Computed values

formula, system, method, remark, electric quadrupole coupling constant C_Q of the O-17 nucleus [MHz]
underdense amorphous InGaZnO4 of density 5.53 g/cm³, "O atom (bonded to 1 In and 2 Ga; 3.82 Å from the defect) at an O vacancy holding one H (charge -1; as H on metal; the missing O was bonded to 1 Ga and 2 Zn; nearest metals Zn at 1.8 Å, Zn at 2.5 Å, Ga at 2.7 Å, Zn at 3.4 Å and Ga at 3.8 Å)", HSE06 on r2SCAN geometries, "such values missed their lab check; a learned potential made the glass; metals trap two of the electrons, and in HSE06 such forms are almost never as stable as charge +1", 5.53